Computed values

We ran DD-r2SCAN on the Al_{Si}–Mg_{Si} complex in α-quartz silica (P3_221) (in its lowest form at each charge) (remark: the pair may not be bound; not checked against measurements) and found that its defect relaxation volume in charge state -2 at E_F = E_VBM is 24.5 Å³ and its ΔV_rel (q = -2, E_F = E_C) is -16.8 Å³.
We ran DD-r2SCAN on S_{i} in calcium fluoride (Fm-3m) (in the lowest form on its migration path) (remark: a rival form or path lies close; not checked against measurements) and found that its defect relaxation volume in charge state +2 at E_F = E_VBM is 28.2 Å³ and its ΔV_rel (q = +2, E_F = E_C) is 51.0 Å³.